{"formula": "rutile SnO2", "sg": "P4_2/mnm", "case": "Co_{Sn} defect, total magnetic moment 3 μB for q = 0 and 4 μB for q = -1, metastable configuration at q = 0", "xc": "HISS", "remark": "this method missed its lab check", "(1-/0) acceptor level above the valence band [eV]": 0.95, "(1-/0) acceptor level below the conduction band [eV]": 3.10}
{"formula": "interstitial O near the interface of amorphous Al2O3 on amorphous InGaZn4O7", "case": "0.3 Å into the amorphous Al2O3 from interface 2, bonded to 3 Al at charge 0, bonded to 3 Al at charge -2", "xc": "HSE", "remark": "one site in one model; the defect moves or rebonds away from this site; not converged with the cell's size; this method missed its lab check; includes rebonding", "mass-weighted displacement ΔQ between charge states 0 and -2 [amu^½ Å]": 14.2}
{"formula": "gas-phase silylation Ti(N(CH3)2)2Cl2 + Si2H6 → Ti(N(CH3)2)2(SiH3)Cl + SiH3Cl", "xc": "ωB97M-V//ωB97X-D3(BJ)", "Eckart tunneling coefficient of the highest-lying transition state at 100 °C": 1, "Eckart tunneling coefficient of the highest-lying transition state at 200 °C": 1, "Eckart tunneling coefficient of the highest-lying transition state at 300 °C": 1, "Eckart tunneling coefficient of the highest-lying transition state at 400 °C": 1}
{"formula": "SiHI2 adsorbed on Si-terminated IrSi(011) (axes b < a < c) precovered with 4.4 PF3 per nm²", "case": "lateral cell area: 1.57 nm²", "xc": "rev-vdW-DF2", "remark": "this method missed its lab check on clean surfaces; an adsorbed state may be short-lived", "formation energy relative to HI(g), SiH4(g) and H2(g) [eV]": -1.36, "change in E_ads with respect to the pristine surface (positive = less strongly bound) [eV]": 2.10}
{"formula": "single Mg adatom at a square-microfacet (A-type) step on the Pt(111) surface", "xc": "transition-state theory on PBEsol", "remark": "the same calculation in r2SCAN+rVV10 missed its lab check on barriers", "hopping rate per path along the step edge, at its foot, at 25 °C [s⁻¹]": 240000, "hopping rate per path along the step edge, at its foot, at 100 °C [s⁻¹]": 7.3e+06, "hopping rate per path along the step edge, at its foot, at 250 °C [s⁻¹]": 3.6e+08, "hopping rate per path along the step edge, at its foot, at 400 °C [s⁻¹]": 3.2e+09}
{"formula": "niobium cluster (n = 2) on a graphene support", "case": "before reaction with the surface", "xc": "rev-vdW-DF2", "remark": "the same calculation in r2SCAN+rVV10 missed its lab check", "relative energy of the upright or heaped isomer with respect to the flat-lying isomer [eV]": 0.47}
{"formula": "amorphous InGaZnO_x (In/Ga/Zn molar ratio 1/3/6)", "case": "O atom (bonded to 2 In and 2 Zn; 3.97 Å from the defect) at an O vacancy holding one H (charge -1; as H on metal; the missing O was bonded to 2 Ga and 2 Zn; nearest metals Zn at 1.8 Å, Zn at 2.2 Å, Ga at 2.7 Å, Ga at 3.1 Å and Ga at 3.4 Å)", "xc": "HSE06 on r2SCAN geometries", "remark": "such values missed their lab check; a learned potential made the glass; it may ionize in a larger cell; metals trap two of the electrons, and in HSE06 such forms are almost never as stable as charge +1", "¹⁷O NMR quadrupolar coupling parameter C_Q [MHz]": 2.46}
{"formula": "bare (-111) surface of monoclinic HfO2", "case": "N atom (in C2H6N; bonded to 2 C, and to Hf of the surface) of the adsorbed product of the step Ta(NMe2)5 → Ta(NMe2)4* + NMe2*, θ = 0.76 nm⁻²", "xc": "HSE06 ΔSCF on r2SCAN+rVV10 geometries", "remark": "not checked against measurements; the product may have lower forms", "N 1s BE shift, ref. N bonded to 2 C and Ta in gaseous Ta(NMe2)5, averaged over 5 such atoms [eV]": -0.76}
{"formula": "hydroxylated α-Al2O3(0001) with a bridging OH density of 15.3 nm⁻²", "case": "band of the bend of OH bonded to two Al (mixed with the Mo-F stretch of F bonded to Mo; the 4th highest in wavenumber of 4 such; one mode per cell) at the reacting site after the step O-H* + MoF6 → O-MoF5* + HF, A_cell = 1.4 nm²", "xc": "r2SCAN+rVV10", "remark": "such values missed their lab check in r2SCAN+rVV10; the product may have lower forms; less sure, as it couples to atoms that were held", "harmonic vibrational frequency [cm-1]": 718}
{"formula": "gaseous Te(CF3)", "case": "name: (trifluoromethyl)tellurium", "xc": "binary-encounter-Bethe (BEB) theory on G0W0 levels//ωB97X-D3(BJ)", "remark": "not checked against measurements", "energy of the electron-impact ionisation cross-section maximum [eV]": 83}
{"formula": "amorphous In-Ga oxide (In:Ga = 2:1)", "case": "In atom (bonded to 6 O; to 5 O without the defect; 2.71 Å from the defect) at interstitial H (charge -1; as a hydroxyl; nearest metals In at 2.5 Å, In at 2.7 Å, In at 2.7 Å, In at 2.7 Å and In at 2.8 Å)", "xc": "HSE06 on r2SCAN geometries", "remark": "such values missed their lab check, which had only other elements; a learned potential made the glass; metals trap two of the electrons, and in HSE06 such forms are almost never as stable as charge +1; includes a lasting rearrangement of the glass", "¹¹⁵In nuclear quadrupole coupling constant (C_Q) [MHz]": 163}
{"formula": "reaction Hf(CH3)2Cp2* → Hf(CH3)Cp2* + CH3* on Si-terminated HfSi(210) (axes b < c < a)", "xc": "rev-vdW-DF2", "remark": "this method missed its lab check; the barrier may be too low, as DFT didn't follow the whole path", "activation energy (Ea) relative to the adsorbed reactant state [eV]": 0.69, "saddle-point energy with respect to the gaseous reactant [eV]": -0.58}
{"formula": "interstitial Y atom in hydrogenated amorphous silicon containing 10 at.% hydrogen", "case": "q = +1, average of the lowest-energy sites of the cells", "xc": "r²SCAN", "remark": "this method missed its lab check; a learned potential made the glass", "shortest Y–X distance (X = any atom) [Å]": 2.59}
{"formula": "amorphous In-Ga oxide (In:Ga = 3:1)", "case": "In atom (bonded to 6 O; 3.52 Å from the defect) at interstitial H (charge -1; as H on metal; nearest metals In at 1.8 Å, In at 1.9 Å, In at 3.0 Å, In at 3.1 Å and In at 3.1 Å)", "xc": "LAK on r2SCAN geometries", "remark": "such values missed their lab check, which had only other elements; a learned potential made the glass; usually not the lowest form at this charge; the sign means little, as η is near 1", "¹¹⁵In nuclear quadrupole coupling constant (C_Q) [MHz]": -151}
{"formula": "the reaction CCC* → C2* + C* on Ru(10-15) precovered with 14.8 O per nm²", "case": "1.35 nm² cell", "xc": "RPBE//rev-vdW-DF2", "remark": "not checked against measurements; the surface itself rearranges; the layer rearranges into a higher form than its reference, and a lower one may exist; the search may have missed a lower arrangement of the layer", "reaction energy with each species adsorbed separately [eV]": 0.13}
{"formula": "4H-SiC", "case": "F_{i}-V_{Si}, minimum-energy configuration at every charge state", "xc": "DD-r2SCAN", "remark": "the spin is unsure; not checked against measurements", "relaxation volume of the defect with charge 0 [Å^3]": 7.3, "slope of the defect formation energy versus biaxial strain in the (001) plane (tensile positive) for charge state 0 [meV/%]": -162, "dE_f/dε (uniaxial stress ∥ [100], tensile ε > 0, q = 0) [meV/%]": -65}